DFT results

compound, space group, case, theory, remark, result
monoclinic HfO2, -, "N_O-C_O associate, most stable configuration of each charge state", DD-r2SCAN, not checked against measurements, "relaxation volume of the defect with charge +1, electron chemical potential at the VBM 1.3 Å3; relaxation volume at charge +1, Fermi level at the bottom of the conduction band 2.6 Å3; sensitivity of the defect formation energy to biaxial tensile strain in the (001) plane, charge state +1, electron chemical potential at the VBM 50 meV/%; strain derivative of the defect formation energy under uniaxial tension along [100], charge state +1, Fermi level at the VBM -12 meV/%"
zinc-blende Si0.5Ge0.5, -, "O_i-O_i associate, ordered alloy, lowest-energy configuration for each charge state", HSE06, not checked against measurements, "defect relaxation volume for q = 0 20.7 Å3; (dE_f/dε_∥)_min over orientations, (001) biaxial strain, tension positive, q = 0 -144 meV/%; (dE_f/dε_∥)_max over orientations, (001) biaxial strain, tension positive, q = 0 -142 meV/%; strain derivative of the defect formation energy for uniaxial stress along [110] (tensile strain positive), charge state 0, minimum over defect orientations -131 meV/%; strain derivative of the defect formation energy for uniaxial stress along [110] (tensile strain positive), charge state 0, maximum over defect orientations -7 meV/%"
monoclinic ZrO2, P21/c, "Cl on O's site next to interstitial O, in its lowest form at each charge", DD-r2SCAN, not checked against measurements, "relaxation volume of the defect with charge +1, electron chemical potential at the VBM 4.0 Å3; relaxation volume at charge +1, Fermi level at the bottom of the conduction band 4.3 Å3; sensitivity of the defect formation energy to biaxial tensile strain in the (001) plane, charge state +1, electron chemical potential at the VBM -238 meV/%; strain derivative of the defect formation energy under uniaxial tension along [100], charge state +1, Fermi level at the VBM 27 meV/%"
w-AlN, -, "C_Al, most stable configuration of each charge state", r2SCAN, not checked against measurements, "relaxation volume of the defect with charge +1, electron chemical potential at the VBM -12.1 Å3; relaxation volume at charge +1, Fermi level at the bottom of the conduction band -5.4 Å3; sensitivity of the defect formation energy to biaxial tensile strain in the (001) plane, charge state +1, electron chemical potential at the VBM 343 meV/%; strain derivative of the defect formation energy under uniaxial tension along [100], charge state +1, Fermi level at the VBM 122 meV/%"
β-Ga2O3, "C2/m, #12", "O_i-Si_Ga associate, most stable configuration of each charge state", r2SCAN, not checked against measurements, "relaxation volume of the defect with charge +1, electron chemical potential at the VBM 6.8 Å3; relaxation volume at charge +1, Fermi level at the bottom of the conduction band 14.0 Å3; sensitivity of the defect formation energy to biaxial tensile strain in the (001) plane, charge state +1, electron chemical potential at the VBM 24 meV/%; strain derivative of the defect formation energy under uniaxial tension along [100], charge state +1, Fermi level at the VBM 4 meV/%"
theta-Al2O3, -, "H_i-Si_Al associate, most stable configuration of each charge state", HSE06, the pair may not be bound; not checked against measurements, "relaxation volume of the defect with charge +2, electron chemical potential at the VBM 1.4 Å3; relaxation volume at charge +2, Fermi level at the bottom of the conduction band 16.0 Å3; sensitivity of the defect formation energy to biaxial tensile strain in the (001) plane, charge state +2, electron chemical potential at the VBM -57 meV/%; strain derivative of the defect formation energy under uniaxial tension along [100], charge state +2, Fermi level at the VBM -35 meV/%"
β-Si3N4, -, "Pt_Si, most stable configuration of each charge state", DD-r2SCAN, not checked against measurements, "relaxation volume of the defect with charge +1, electron chemical potential at the VBM 5.7 Å3; relaxation volume at charge +1, Fermi level at the bottom of the conduction band 8.0 Å3"
cubic Y2O3, -, "V_Y, most stable configuration of each charge state", r2SCAN, not checked against measurements, "relaxation volume of the defect with charge -3, electron chemical potential at the VBM 13.6 Å3; relaxation volume at charge -3, Fermi level at the bottom of the conduction band 0.5 Å3; sensitivity of the defect formation energy to biaxial tensile strain in the (001) plane, charge state -3, electron chemical potential at the VBM -125 meV/%; lowest slope of formation energy vs. tensile strain among defect orientations, uniaxial stress along [110], charge -3, Fermi level at the valence band maximum -94 meV/%; max ∂E_form/∂ε for [110] uniaxial stress, tension positive, maximum taken over orientations, charge state q = -3, ε_F = VBM -7 meV/%"